Calculated properties

WO (tungsten(II) oxide) in P42/mmc was studied in r2SCAN+U, where its formation energy equals -0.85 eV per atom.

VTe2 (vanadium(IV) telluride) in P-3m1 was studied in r2SCAN+D4, where its computed band gap equals 0.00 eV.